Simulation summary

1. amorphous Ga-Zn oxide (Ga:Zn = 2:1), Ga atom (bonded to 4 O at 1.82 to 1.88 Å), defect-free, quenched sample 2: LAK on r²SCAN geometries (remark: such values missed their lab check; a learned potential made the glass) ⁷¹Ga quadrupolar coupling constant C_Q -13.6 MHz
2. aluminium nitride (AlN) [P6_3mc, No. 186], ordered C-for-N substitution (1 per 8 N sites), wurtzite structure, neutral Al8N7C cell of symmetry Cm, in shear on (10-10) along [-12-10], other stresses relaxed: r2SCAN (remark: the cell distorts with no load, and only one orientation of that was followed) volume strain εV under 21% applied shear strain -2.3 %, volume strain εV under 22.8% applied shear strain -2.9 %, volume strain εV under 24.5% applied shear strain -3.6 %